{"formula": "PbAlIO6", "sg": "P312", "xc": "r2SCAN", "magnetic moment per atom [Bohr magnetons per atom]": 0.0}
{"formula": "LiPt2Zn", "sg": "Fm-3m", "xc": "PBEsol", "magnetic moment per atom [Bohr magnetons per atom]": 0.0}
{"formula": "CuTiSe2", "sg": "P-3m1", "xc": "PBE", "magnetic moment per atom [Bohr magnetons per atom]": 0.1}
{"formula": "OsSbP", "sg": "Pmn21", "xc": "r2SCAN", "magnetic moment per atom [Bohr magnetons per atom]": 0.0}